DFT results

1. HgZnSeTe in Cc: HSE06 hybrid DFT calculated bandgap 0.87 eV
2. NbNi$_{4}$Ga in C2/m: HSE06 hybrid DFT (remark: doubtful: it relaxed to a cell whose proportions differ from the given one's by over 8%) calculated bandgap 0.00 eV
3. InTaF6 in Fm-3m: GGA-PBEsol calculated bandgap 3.60 eV
4. Ba$_{2}$V$_{3}$O$_{9}$ in P2$_{1}$, biaxial ε$_{∥}$ = -0.5%, (001) plane: HSE06 hybrid DFT calculated bandgap 2.86 eV
5. LaIn$_{2}$Al$_{2}$ in I4/mmm: HSE06 hybrid DFT calculated bandgap 0.00 eV
6. ZrTiRh in P4/nmm: HSE03 calculated bandgap 0.00 eV
7. ScZrN in P$\bar{6}$m2: HISS+SOC calculated bandgap 0.00 eV
8. YZn$_{3}$N$_{3}$ in P6$_{3}$/mmc: HSE06 hybrid DFT calculated bandgap 1.82 eV
9. CdMg$_{4}$SSe$_{4}$ in Imm2: r2SCAN meta-GGA calculated bandgap 2.64 eV
10. LiTaN2 in I-42d: HSE06 hybrid DFT calculated bandgap 3.00 eV
11. 4H-Ge in P63/mmc, -1.6% uniaxial strain along [11-20]: GW (G0W0@HSE06) calculated bandgap 0.80 eV
12. SrGeNb$_{2}$O$_{8}$ in C2/m, biaxial ε$_{∥}$ = -2%, (001) plane: HSE06 hybrid DFT calculated bandgap 5.60 eV
13. Zr6AlSn in P4/mmm: HSE06 hybrid DFT calculated bandgap 0.00 eV
14. Mn3AuN in P-4m2: HSE06 hybrid DFT calculated bandgap 0.00 eV
15. Al$_{3}$P$_{2}$Sb in I$\bar{4}$m2, biaxial ε$_{∥}$ = +2%, (001) plane: HSEsol calculated bandgap 1.63 eV
16. MgPt$_{2}$Al in I4/mmm: HSE06 hybrid DFT calculated bandgap 0.00 eV